Formula  Symmetry  System  Method  Remark  Result
β-AgAlO2  -  Mg-on-Al substitution (Mg_Al)  r²SCAN with HSE06 band edges  further charges may be stable  transition level ε(0/1-) measured from the VBM 1.29 eV; transition level ε(0/1-) measured down from the CBM 1.09 eV
4H-SiC  -  complex of a Cl-on-C substitution and an Al-on-Si substitution (Cl_C–Al_Si)  DFT (r2SCAN)  -  transition level ε(2+/1+) measured from the VBM 1.69 eV; transition level ε(1+/0) measured from the VBM 2.06 eV; transition level ε(0/1-) measured from the VBM 2.43 eV; transition level ε(1-/2-) measured from the VBM 2.70 eV
Ca5MgTe6  C2/m  Li-on-Ca substitution (Li_Ca), 2a site at (0, 0, 0)  hybrid DFT (HSE06)  further charges may be stable  transition level ε(0/1-) measured from the VBM 0.04 eV; transition level ε(0/1-) measured down from the CBM 2.34 eV
Sc2Se2S  C2/m  Fe-on-Sc substitution (Fe_Sc), on the 4g position, fractional coordinates 0, 0.34, 0  hybrid DFT (HSE06)  -  transition level ε(0/1-) measured from the VBM 0.69 eV; transition level ε(0/1-) measured down from the CBM 0.84 eV
BaCu2O2  I41/amd  Fe-on-Cu substitution (Fe_Cu)  hybrid DFT (HSE06)  -  transition level ε(1+/0) measured from the VBM 1.44 eV; transition level ε(1+/0) measured down from the CBM 1.15 eV
BaSi7N10  Pc  Si vacancy (V_Si), 2a site at (0.42, 0.03, 0.34)  hybrid DFT (HSE06)  further charges may be stable  transition level ε(3+/2+) measured from the VBM 0.54 eV; transition level ε(3+/2+) measured down from the CBM 4.74 eV; transition level ε(2+/1+) measured from the VBM 1.88 eV; transition level ε(2+/1+) measured down from the CBM 3.39 eV; transition level ε(1+/2-) measured from the VBM 2.11 eV; transition level ε(1+/2-) measured down from the CBM 3.16 eV
m-ZrO2  -  complex of an O vacancy and a F-on-O substitution (V_O–F_O)  hybrid DFT (HSE06)  -  transition level ε(3+/2+) measured from the VBM 3.55 eV; transition level ε(3+/2+) measured down from the CBM 1.65 eV; transition level ε(2+/1+) measured from the VBM 3.81 eV; transition level ε(2+/1+) measured down from the CBM 1.40 eV; transition level ε(1+/0) measured from the VBM 4.70 eV; transition level ε(1+/0) measured down from the CBM 0.51 eV
β-NaFeO2-type LiInSe2  -  Se on the In site (Se_In)  r²SCAN+rVV10 with HSE06 band edges  -  transition level ε(1+/0) measured from the VBM 1.05 eV; transition level ε(1+/0) measured down from the CBM 1.60 eV; transition level ε(0/1-) measured from the VBM 1.43 eV; transition level ε(0/1-) measured down from the CBM 1.22 eV; transition level ε(1-/3-) measured from the VBM 2.56 eV; transition level ε(1-/3-) measured down from the CBM 0.10 eV
alpha-Al2O3  -  complex of Cu at an interstitial site and a Ga-on-Al substitution (Cu_i–Ga_Al)  PBE0  -  transition level ε(3+/2+) measured from the VBM 1.22 eV; transition level ε(2+/1+) measured from the VBM 3.17 eV
β-Li3BN2  -  Co-on-Li substitution (Co_Li), 4e site (0.24, 0.21, 0.31)  r²SCAN with HSE06 band edges  -  transition level ε(1-/2-) measured from the VBM 4.05 eV; transition level ε(1-/2-) measured down from the CBM 0.65 eV
zincblende GaSb  -  H at an interstitial site (H_i)  DFT (r2SCAN)  the host may rearrange around H_i(-1)  transition level ε(1+/1-) measured from the VBM 0.30 eV
Rb2YScTe4  P2/m  N-on-Te substitution (N_Te), 2m site at (0.24, 0, 0.7)  hybrid DFT (HSE06)  -  transition level ε(0/1-) measured from the VBM 0.04 eV; transition level ε(0/1-) measured down from the CBM 1.72 eV
LaGaTe2  P21/m  interstitial H  hybrid DFT (HSE06)  further charges may be stable  transition level ε(1+/1-) measured from the VBM 1.11 eV; transition level ε(1+/1-) measured down from the CBM 0.42 eV
ordered GeSe0.875S0.125  P-1  Se vacancy (V_Se), Wyckoff site 2i, x = 0.39, y = 0.41, z = 0.65  r²SCAN+rVV10 with HSE06 band edges  further charges may be stable  transition level ε(2+/0) measured from the VBM 0.40 eV; transition level ε(2+/0) measured down from the CBM 1.01 eV
Ag2BeGeS4  I-4  interstitial H  r²SCAN with HSE06 band edges  -  transition level ε(1+/1-) measured from the VBM 1.77 eV; transition level ε(1+/1-) measured down from the CBM 0.89 eV
wurtzite AlN  P63mc  complex of a Be-on-Al substitution and a B-on-Al substitution (Be_Al–B_Al)  DFT (r2SCAN)  -  transition level ε(0/1-) measured from the VBM 0.98 eV
MgCdTe2  P3m1  interstitial H  hybrid DFT (HSE06)  -  transition level ε(1+/1-) measured from the VBM 1.23 eV; transition level ε(1+/1-) measured down from the CBM 1.00 eV
ordered CdTe0.75Se0.25  P-43m  Te on the Cd site (Te_Cd)  r²SCAN+rVV10 with HSE06 band edges  -  transition level ε(2+/1+) measured from the VBM 0.23 eV; transition level ε(2+/1+) measured down from the CBM 1.22 eV; transition level ε(1+/0) measured from the VBM 0.40 eV; transition level ε(1+/0) measured down from the CBM 1.05 eV
Tm6UO12  R-3  N-on-O substitution (N_O), at (0.03, 0.2, 0.89), Wyckoff 18f  hybrid DFT (HSE06)  further charges may be stable; 4f levels left out  transition level ε(3+/2+) measured from the VBM 1.11 eV; transition level ε(3+/2+) measured down from the CBM 2.61 eV; transition level ε(2+/1-) measured from the VBM 1.50 eV; transition level ε(2+/1-) measured down from the CBM 2.21 eV
Rb4ThMo4O16  C2/c  Mo on the Th site (Mo_Th)  r²SCAN with HSE06 band edges  -  transition level ε(1-/2-) measured from the VBM 4.93 eV; transition level ε(1-/2-) measured down from the CBM 0.22 eV
Na3Tm2InSe6  C2/m  Tm vacancy (V_Tm)  r²SCAN+rVV10 with HSE06 band edges  further charges may be stable; 4f levels left out  transition level ε(2-/3-) measured from the VBM 1.22 eV; transition level ε(2-/3-) measured down from the CBM 0.99 eV
GaNbO4  C2/m  interstitial Ga (Ga_i)  r²SCAN with HSE06 band edges  further charges may be stable  transition level ε(3+/1+) measured from the VBM 2.84 eV; transition level ε(3+/1+) measured down from the CBM 2.28 eV; transition level ε(1+/1-) measured from the VBM 4.44 eV; transition level ε(1+/1-) measured down from the CBM 0.68 eV
C12H10Cl2CsN2O4  P-1  H vacancy (V_H), Wyckoff site 2i, x = 0.12, y = 0.62, z = 0.37  r²SCAN+rVV10 with HSE06 band edges  -  transition level ε(1+/0) measured from the VBM 0.41 eV; transition level ε(1+/0) measured down from the CBM 0.36 eV
CuSbS3  R-3  Sb on the Cu site (Sb_Cu)  hybrid DFT (HSE06)  further charges may be stable  transition level ε(2+/1+) measured from the VBM 0.83 eV; transition level ε(2+/1+) measured down from the CBM 0.04 eV; transition level ε(1+/0) measured from the VBM 0.87 eV; transition level ε(1+/0) measured down from the CBM 0.00 eV
BaSrAg2Te2F2  P4mm  Ag vacancy (V_Ag)  r²SCAN with HSE06 band edges  -  transition level ε(0/1-) measured from the VBM 0.07 eV; transition level ε(0/1-) measured down from the CBM 2.22 eV
Ba2Mg(BO3)2  R-3m  Ba vacancy (V_Ba)  r²SCAN with HSE06 band edges  further charges may be stable  transition level ε(1-/2-) measured from the VBM 1.49 eV; transition level ε(1-/2-) measured down from the CBM 5.12 eV
Sr(NO3)2  Pa-3  S-on-O substitution (S_O)  hybrid DFT (HSE06)  -  transition level ε(2+/0) measured from the VBM 1.11 eV; transition level ε(2+/0) measured down from the CBM 4.77 eV
Ba2GeAs2  P21/c  O on As's site, site 4e at 0.24 0.6 0.66  r²SCAN+rVV10 with HSE06 band edges  -  transition level ε(1+/1-) measured from the VBM 0.40 eV; transition level ε(1+/1-) measured down from the CBM 0.52 eV
PKU-5 (Al4B6O15)  -  interstitial O  hybrid DFT (HSE06)  -  transition level ε(1+/0) measured from the VBM 0.26 eV; transition level ε(1+/0) measured down from the CBM 7.50 eV; transition level ε(0/1-) measured from the VBM 2.69 eV; transition level ε(0/1-) measured down from the CBM 5.07 eV; transition level ε(1-/2-) measured from the VBM 3.40 eV; transition level ε(1-/2-) measured down from the CBM 4.36 eV
ordered Mg0.5Cd0.5Se  P-4m2  vanadium-on-Mg substitution  r²SCAN+rVV10 with HSE06 band edges  -  transition level ε(1+/0) measured from the VBM 1.73 eV; transition level ε(1+/0) measured down from the CBM 0.77 eV
barytocalcite BaCa(CO3)2  -  Ba vacancy (V_Ba)  r²SCAN with HSE06 band edges  further charges may be stable  transition level ε(1-/2-) measured from the VBM 2.14 eV; transition level ε(1-/2-) measured down from the CBM 4.58 eV
ordered Ga0.25Al0.75P  P-43m  vanadium-on-Ga substitution  r²SCAN with HSE06 band edges  -  transition level ε(1+/0) measured from the VBM 0.34 eV; transition level ε(1+/0) measured down from the CBM 1.98 eV; transition level ε(0/1-) measured from the VBM 2.05 eV; transition level ε(0/1-) measured down from the CBM 0.27 eV